Calculated properties

Calculations on Fe2RuSi in P4mm with DFT (r2SCAN) yield a formation energy of -0.26 eV/atom.
With DFT (r2SCAN), we obtain for TlAlIrO6 in P-31c a formation energy of -1.43 eV/atom.
With DFT (r2SCAN), we obtain for Ba3PtAu in Cmmm a formation energy of -0.68 eV/atom.
With r2SCAN+U, we obtain for CrO in Cccm a formation energy of -1.90 eV/atom.
With DFT (r2SCAN), we obtain for Ca2Au4Al5 in Fmmm a formation energy of -0.59 eV/atom.
Calculations on Be4WO7 in F-43m with DFT (r2SCAN) yield a formation energy of -2.72 eV/atom.
Calculations on double perovskite Rb2NaInF6 with DFT (r2SCAN) yield a formation energy of -3.02 eV/atom.
Calculations on Rb2TlCu2Cl6 in P-1 with r2SCAN+U+rVV10 yield a formation energy of -1.33 eV/atom.
Calculations on ZrNiCuAl in P-3m1 with DFT (r2SCAN) yield a formation energy of -0.52 eV/atom.
Calculations on Cs2HgGeS4 in C2 with r2SCAN+rVV10 yield a formation energy of -0.90 eV/atom.
With r2SCAN+rVV10, we obtain for Sr2Au2BiAs in P-6m2 a formation energy of -0.90 eV/atom.
With DFT (r2SCAN), we obtain for BaMg2Ga2 in I4/mmm a formation energy of -0.39 eV/atom.
With r2SCAN+rVV10, we obtain for Sr2InAlTe5 in Cmc2_1 a formation energy of -1.15 eV/atom.
Calculations on Ni3Rh3Ir2 in C2/m with DFT (r2SCAN) yield a formation energy of 0.03 eV/atom.
With DFT (r2SCAN), we obtain for La6Ga5Al in Immm a formation energy of -0.58 eV/atom.
With r2SCAN+U, we obtain for CaUF6 in Fm-3m a formation energy of -4.04 eV/atom.